Computed values

Within hybrid DFT (HSE06), nitrogen on the oxygen site near the interface of a-Al2O3 on a-InGaZnO4 (2.7 Å into the amorphous InGaZnO4 from interface 2, at a site bonded to 1 Ga + 2 In + 1 Zn, Fermi level at the VBM of amorphous InGaZnO4, against N2 molecules and O2 molecules) (remark: one site in one model; a nearby site is lower; a lower state of another sort isn't counted; includes a wider rearrangement of the stack; an unsure charge correction; not checked against measurements) is found to have a formation energy of the defect with charge q = +3 of -1.65 eV.
Within DFT (r2SCAN), AlP (F-43m) with C on 6.25% of the P sites (1.5×10²¹ cm⁻³) (periodic array of neutral dopants, at the undoped r2SCAN lattice, no spin-orbit coupling) (remark: not checked against measurements) is found to have a VBM shift upon doping, with host-core alignment of 0.139 eV, a band-unfolding weight of the VBM state of 98 %, a proportion of the VBM wavefunction residing on C of 4.2 %, a CBM energy of the doped crystal relative to the pristine CBM, after alignment at the host cores of 0.114 eV, a spectral weight retained by the conduction band edge of 98 % and a C-projected weight of the conduction-band edge of 2.0 %.
Nb_Ga-doped α-Ga2O3 (R-3c) at 3.12% Ga-site occupancy (1.3×10^21 cm^-3) (periodic array of neutral dopants, at the undoped r2SCAN lattice) was studied in DFT (r2SCAN) (remark: not checked against measurements), where its mean linear eigenstrain of the cell equals 0.353 %, its relative change in lattice parameter c on relaxing the cell equals 0.347 %, its lattice strain ε_⊥c for an unconstrained cell equals 0.356 %, its solute lattice expansion coefficient (linear strain per solute number density) equals 2.72 Å^3 and its computed bandgap shift caused solely by the dopants' lattice strain equals -0.119 eV.
Within DD-r2SCAN, the (W_Hf–La_Hf) defect complex in monoclinic hafnium(IV) oxide (space group P21/c) (in its lowest form at each charge) (remark: the supercell may bias an open shell's anisotropy; not checked against measurements) is found to have a lowest principal elastic dipole moment at charge 0 (positive sign: defect expands the lattice) of 6.7 eV, an intermediate principal elastic dipole component, charge 0 (sign convention: positive = expansive) of 14.0 eV and a largest eigenvalue of the defect force-dipole tensor at charge 0 (positive when the defect expands the lattice) of 16.8 eV.
The (Ti_Mg–N_O) defect complex in magnesium monoxide (charge -1, spin 1, about C2 symmetry, nucleus: N with 5 Mg at 2.05 to 2.07 Å and 1 Ti at 2.08 Å, part of the defect, 2.08 Å from the atom with the most spin) was studied in r2SCAN on HSE06 geometries (remark: in a test radical the isotropic part was over 25% off the all-electron value), where its ¹⁴N isotropic hyperfine coupling constant equals -0.98 MHz and its nitrogen-14 anisotropic hyperfine parameter (A∥ − a)/2 equals 0.94 MHz.
the gas-phase protolysis Ti(CH3O)2I2 + CH3OH → Ti(CH3O)3I + HI was studied in r2SCAN-D4//ωB97X-D3(BJ) (remark: the same calculation in ωB97M-V missed its lab check on activation energies; the saddle lies below the separated products), where its enthalpy of activation at 298 K (singlet pathway, from separated reactants) equals -16.5 kJ/mol.
diffusion of the interstitial H along the coincidence interface of RuAl(110) with N-terminated TiN(111) (matched at 13:21 surface cells, rotated by 11.3°, TiN strained by 1.7% and -1.2%) was studied in DFT (r2SCAN) (remark: this method missed its lab check; an idealized interface), where its segregation energy relative to the same defect in bulk RuAl (negative = favourable) equals -0.26 eV.
Within HSE06 on r2SCAN geometries, a Zn atom (neighbours O at 1.91, 1.99 and 2.03 Å; H at 1.70 Å; nearest metal Zn at 2.87 Å; 1.7 Å from the defect) at an O vacancy holding one H (charge -1; as H on metal; the missing O was bonded to 1 In, 1 Ga and 2 Zn; nearest metals Ga at 1.7 Å, Zn at 1.9 Å, In at 2.1 Å, Zn at 2.2 Å and Zn at 3.4 Å) in amorphous InGaZnO4 (cooled at 270 K/ps) (remark: such values missed their lab check; a learned potential made the glass; metals trap two of the electrons, and in HSE06 such forms are almost never as stable as charge +1) is found to have a ⁶⁷Zn NQCC (C_Q) of 20.7 MHz and an EFG asymmetry parameter η of 0.56.
Within binary-encounter-Bethe (BEB) theory on G0W0 levels//ωB97X-D3(BJ), gaseous SnH2(OMe) (name: dihydrido(methoxo)tin) (remark: this method missed its lab check) is found to have a maximum total electron-impact ionization cross section of 9.93 Å².
Within DFT (r2SCAN), substitutional W on the Si site at the Si-core vacancy-type Frank partial in carborundum (space group P63mc) (4H polytype, Burgers vector 1/4[0001], line along ⟨11-20⟩, fault plane (0001), lowest core structure found, one defect per 12.3 Å of line) (remark: not checked against measurements) is found to have a (+1/0) transition level above the bulk valence band maximum for the defect at the dislocation core of 0.94 eV, a (0/-1) transition level above the bulk valence band maximum for the defect at the dislocation core of 1.62 eV, a charge transition level ε(+2/+1) in the bulk, relative to the VBM of 0.77 eV and a charge transition level ε(+1/0) in the bulk, relative to the VBM of 1.34 eV.
A free-standing 0.22 nm thick (0001) film of Re (space group P63/mmc) (1 atomic layer, 300 K, current along [11-20]) was studied in DFT (r2SCAN) (remark: not checked against measurements; the relaxation wasn't fully converged; magnetic here, unlike the bulk, perhaps spuriously), where its ballistic conductance per unit width G/W equals 9.14 G₀/nm, its Sharvin conductance per unit area equals 3.17 ×10¹⁵ S/m², its Sharvin conductance per unit area relative to the bulk value equals 2.86, its conductivity ratio σ/σ_bulk assuming equal, constant relaxation times equals 4.38 and its ratio of majority-spin to total ballistic conductance equals 47 %.
Within DFT (r2SCAN), C transport along the Σ11 (113)/[1-10] symmetric tilt grain boundary in face-centred cubic Ag (remark: this method missed its lab check) is found to have an energy of the segregated solute minus that at its most stable site in bulk Ag of -0.31 eV.
A Zn atom (bonded to 4 O at 1.90 to 2.02 Å) in amorphous Ga-Zn-O with Ga:Zn = 1:2 (defect-free, quenched sample 6) was studied in HSE06 on r2SCAN geometries (remark: such values missed their lab check; a learned potential made the glass), where its ⁶⁷Zn NQCC (C_Q) equals 30.7 MHz.
Within PBEsol on HSE06 geometries, Fe on Ga's site next to P on N's site in wurtzite GaN (space group P63mc) (charge -1, spin 2, about Cs symmetry, nucleus: Ga with 3 N at 1.95 Å and 1 P at 2.20 Å, 3.75 Å from the atom with the most spin) is found to have a ⁶⁹Ga quadrupolar coupling constant C_Q of -10.3 MHz and a N↑ − N↓ in the atom's Voronoi cell of 0.008 electrons.
Within r2SCAN ΔSCF on r2SCAN+rVV10 geometries, a surface O atom (bonded to H and 2 Zn; 0.2 Å above the adsorbate-free surface's top heavy atom; one of 2 alike) beside the adsorbed product of the step O-H* + AlMe2(OiPr) → O-AlMe(OiPr)* + CH4 on hydroxylated (0001) slab of wurtzite ZnO (bridging OH: 5.6 nm⁻²) (coverage 0.92 per nm²) (remark: its lab check passed, but had no case like this; the slab has an unscreened polarization field; the product may have lower forms) is found to have a final-state contribution to the O 1s core-level shift relative to the substrate peak of 1.01 eV.
Within r2SCAN+rVV10, the removal of one surface atom as CoO(g) on initially bare Si-Co-Si-trilayer-terminated CoSi2(111) after adsorption of 16.4 O per nm² (1.10 nm² cell) (remark: not checked against measurements; a rebuilt layer, which a real surface needn't reach; an upper bound; r2SCAN+rVV10's magnetism here may be an artefact; the slab may be too thin) is found to have a removal energy at the easiest site found, with any ligands taken from the surface of 8.99 eV.
Within RPBE on rescaled r2SCAN geometries, a self-supporting film (orientation (101), thickness 0.45 nm) of intermetallic Al3Hf (space group I4/mmm) (D022 structure, 5 atomic layers, both faces Al-terminated and cut 0.90 Å above the next Al layer) is found to have a density of states at the Fermi level of 0.581 states/(eV atom).
Within DD-r2SCAN, the (S_N–S_N) defect complex in c-boron nitride (in its lowest form at each charge) (remark: not checked against measurements) is found to have an Ω_rel at q = 0 of 21.6 Å^3, a min. slope of formation energy vs. (001) biaxial tensile strain across orientational variants of the defect, charge 0 of -908 meV/%, a maximum dE_f/dε over defect orientations for biaxial tensile strain in the (001) plane, charge state 0 of -838 meV/%, a rate of change of the formation energy with uniaxial-stress tensile strain along [110], q = 0, lowest value over orientations of -473 meV/% and a rate of change of the formation energy with uniaxial-stress tensile strain along [110], q = 0, highest value over orientations of -373 meV/%.
Within rev-vdW-DF2, the band of the symmetric Hf-N stretch of N bonded to two C and Hf (mixed with the rock of CH3 bonded to N; symmetric N-C stretch of CH3 bonded to N; one mode per cell) at the reacting site after the step Si-H* + Hf(NMe2)4 → Si-Hf(NMe2)3* + HNMe2 on H-terminated Si0.5Ge0.5(100)-(2×1) (one H per dimer atom) (1.2 nm² cell) (remark: one random arrangement of the alloy; the product may have lower forms) is found to have an ω_harm of 524 cm-1.
Within r2SCAN+rVV10, a cluster of 4 manganese atoms on an octahedrally coordinated (1T) HfS2 monolayer (lowest flat-lying form) (remark: the flat form isn't level) is found to have a shortest Mn-Mn internuclear distance in the cluster of 2.70 Å, a min. distance to a surface sulfur atom of 2.31 Å, a cluster charge by Bader (QTAIM) partitioning of 2.36 e, a cluster net spin magnetic moment from Hirshfeld analysis of 1.2 μ_B and an energy to detach the cluster from the support with its shape held frozen (positive if bound) of 5.55 eV.
Within r2SCAN-D4//ωB97X-D3(BJ), an intermediate of the gas-phase reaction Hf(CH3O)3Cp + cyclo[NHSiH2NHSiH2] → Hf(NHSiH2NHSiH2OCH3)(CH3O)2Cp (singlet, with both the old and the new bonds, off the path; second reactant: a molecular model of a silazane ring of two Si; surface modeled: silicon nitride) (remark: not checked against measurements; a structure keeps a stray imaginary mode) is found to have a H_rel (298 K, separated reactants as zero) of -85.8 kJ/mol.
Within TASK, N on O's site near the interface of amorphous HfO2 on amorphous InGa3Zn2O8 (1.5 Å into the amorphous InGa3Zn2O8 from interface 1, at a site bonded to 2 Ga + 1 Hf) (remark: one site in one model; a metastable level in HSE06; the glass itself may hold the carrier; includes a wider rearrangement of the stack; not converged with the cell's size; the same calculation in HSE06 missed its lab check) is found to have an ε(+1/0) − E_VBM, a-InGa3Zn2O8 of 2.18 eV.
O vacancy with 2 added H atoms near the amorphous ZrO2/amorphous Al2O3 interface (0.1 Å into the amorphous Al2O3 from interface 1) was studied in DFT (r2SCAN) (remark: one site in one model; the passivant doesn't stay bonded at the defect; this method missed its lab check), where its oxygen-hydrogen bond length, charge state +4 equals 1.002 Å, its harmonic O–H stretching wavenumber in charge state +4 equals 3038 cm-1, its anharmonic oxygen-hydrogen stretching wavenumber, charge +4 equals 2666 cm-1, its harmonic ω(O-D) at charge state +4 equals 2212 cm-1 and its anharmonic ν(O-D), q = +4 equals 2019 cm-1.
An O atom (bonded to 3 In and 1 Ga at 1.97 to 2.20 Å) in amorphous In-Ga oxide (In:Ga = 1:1) (defect-free, quenched sample 8) was studied in HSE06 on r2SCAN geometries (remark: such values missed their lab check; a learned potential made the glass), where its oxygen-17 quadrupolar coupling C_Q equals -2.33 MHz.